First-principles data

Within r²SCAN, cubic titanium boride TiB12 in Fm-3m is found to have a bulk modulus of 231 GPa.
Within HSE06, tetragonal Zr-Cr compound Zr8Cr in I4/mmm is found to have a density of states within about 0.2 eV of the Fermi level of 1.070 states/eV per atom.
Within vdW-DF-C09, trigonal hafnium titanium vanadium telluride HfTiVTe6 in P3m1 (remark: doubtful: it includes the strain energy of another functional's geometry) is found to have a formation energy of -0.61 eV per atom.
Re3Ru in Imm2 (-3.6% uniaxial strain along [001]) was studied in r²SCAN, where its lattice constant a equals 2.780 Å, its lattice constant b equals 8.850 Å, its lattice constant c equals 4.610 Å, its density equals 19.32 g/cm³, its mean distance to the nearest neighbour equals 2.685 Å and its shortest distance from Re to its first shell of neighbours equals 2.678 Å.
In experiments on MgGeP2 (sphalerite, F-43m), the density is 2.92 g/cm³ (298 K, X-ray). chalcopyrite MgGeP2 was studied in r²SCAN, where its lattice constant a equals 5.757 Å, its lattice constant c equals 10.62 Å, its density equals 3.000 g/cm³ and its mean distance to the nearest neighbour equals 2.382 Å.
Within SevenNet-l3i5 (machine-learned potential), Ti3Ag3Pd2 in R-3m is found to have an elastic constant C44 of 28.93 GPa, a Poisson's ratio (Hill average) of 0.381, a longitudinal speed of sound in a polycrystal of 4.651 km/s, a transverse speed of sound in a polycrystal of 2.038 km/s and an elastic Debye temperature of 267.3 K.
Within rev-vdW-DF2, tetragonal hafnium chromium nitride HfCrN in P4/nmm is found to have a density of states within about 0.2 eV of the Fermi level of 0.531 states/eV per atom.
Within GGA-PBEsol, orthorhombic Ga3P2As in Immm (on the lattice of In3P2As) is found to have a density of states within about 0.2 eV of the Fermi level of 0.636 states/eV per atom.
Within HSE06, SrPdFeAs2 in F222 is found to have a density of states within about 0.4 eV of the Fermi level of 0.328 states/eV per atom and a largest spin moment on one atom of 3.123 μB.
Within EAM (force field), orthorhombic Fe-Co-Ni compound FeCo10Ni in Pmm2 (remark: without LO-TO splitting) is found to have a highest zone-center phonon frequency of 317 cm⁻¹.
orthorhombic Ti-Co-Ir compound Ti6Co5Ir in Immm (+1% uniaxial strain along [010]) was studied in GGA-PBEsol, where its longest distance from Ir to its first shell of neighbours equals 2.997 Å and its mean transverse strain equals -0.380 %.
Mg2TiSiN4 in Pm was studied in vdW-DF-cx (remark: doubtful: it includes the strain energy of another functional's geometry), where its energy relative to the Pmn21 order equals 21.79 meV/atom.